rhombohedral Sb, (112̄0) in-plane biaxial strain of +2.25%, no out-of-plane cell relaxation | r²SCAN+D4 (remark: doubtful: the k-mesh, or the interpolation on it, may be too coarse) | DOS within ~0.2 eV of EF 0.058 states/eV per atom
3C-Ag | PBE | DOS within ~0.2 eV of EF 0.274 states/eV per atom | ⟨vF⟩ 13.93 10⁵ m/s
PtNi₃Sn₂Si₂ (Pm, #6) | PBE | DOS within ~0.2 eV of EF 0.301 states/eV per atom
Pt₃Cd₃ZnSn (Pmm2, #25) | PBEsol | DOS within ~0.2 eV of EF 0.348 states/eV per atom
ZrW₃Si₄ (Pmm2, #25), uniaxially strained by +0.5% along [010] | PBEsol | DOS within ~0.2 eV of EF 0.436 states/eV per atom | strain energy 0.187 meV/atom | uniaxial tensile stress (negative in compression) 0.681 GPa
HfMoN₂ (P6̄m2, #187) | LDA | DOS within ~0.2 eV of EF 0.426 states/eV per atom | ⟨vF⟩ 4.750 10⁵ m/s
WN (P63mc) | PBEsol | DOS within ~0.2 eV of EF 0.682 states/eV per atom | ⟨vF⟩ 3.960 10⁵ m/s
FeNi₂O₃ (P3̄m1, #164), +1.6% (101̄0) biaxial strain | PBE (remark: not the ground state) | DOS within ~0.2 eV of EF 0.787 states/eV per atom | spin polarisation of the electronic states near the Fermi level -52.94 % | max. atomic spin moment ms 3.627 μB
dhcp Al (P6₃/mmc, #194), initial symmetry P63/mmc | PBE+D3(BJ)-ATM | DOS within ~0.2 eV of EF 0.397 states/eV per atom | ⟨vF⟩ 13.05 10⁵ m/s | Hill-averaged shear modulus GH 34.00 GPa | Young's modulus E in the Hill approximation 90.03 GPa | second-order elastic constant C11 136.0 GPa | second-order elastic constant C12 61.63 GPa; vs measured: Al (Fm-3m): shear modulus 26 GPa (typical value), Young's modulus 70 GPa (bulk)
PtPb3Se3Te (P4/mmm) | r2SCAN | DOS within ~0.2 eV of EF 0.330 states/eV per atom
Sc₂C (P3̄m1, #164) | r2SCAN | DOS within ~0.2 eV of EF 0.757 states/eV per atom | ⟨vF⟩ 2.221 10⁵ m/s
AgNiAl2 (P-6m2) | r2SCAN (remark: doubtful) | DOS within ~0.2 eV of EF 0.341 states/eV per atom